{"formula": "Zr9S2", "sg": "P2_1/c, no. 14", "xc": "r2SCAN", "bulk modulus [GPa]": 112}
{"formula": "Ge5P12Se5", "sg": "Pm, no. 6", "xc": "r²SCAN+rVV10", "bulk modulus [GPa]": 29}
{"formula": "ScGeO", "sg": "P4/nmm, no. 129", "xc": "r2SCAN", "bulk modulus [GPa]": 108}
{"formula": "Sc3Zr4Tc16Zn", "sg": "P3m1", "xc": "r2SCAN", "bulk modulus [GPa]": 215}
{"formula": "Cs4Te3S3", "sg": "P1", "xc": "r²SCAN+rVV10", "bulk modulus [GPa]": 16}
{"formula": "Ho2Ir", "sg": "Pnma, no. 62", "xc": "r2SCAN", "bulk modulus [GPa]": 81}
{"formula": "ErSiS", "sg": "P3m1", "xc": "r2SCAN", "bulk modulus [GPa]": 103}
{"formula": "NaNi4O5", "sg": "R-3m", "xc": "r2SCAN", "bulk modulus [GPa]": 172}
{"formula": "K3TaNb2O6(BO3)2", "sg": "Cm", "xc": "r2SCAN", "bulk modulus [GPa]": 140}
{"formula": "Li2GeSe3", "sg": "Amm2", "xc": "r²SCAN+rVV10", "bulk modulus [GPa]": 35}
{"formula": "Sc3SiC3", "sg": "P6_3mc, no. 186", "xc": "r2SCAN", "bulk modulus [GPa]": 143}
{"formula": "Cs2RbH3", "sg": "P-3m1, no. 164", "xc": "r2SCAN", "bulk modulus [GPa]": 10}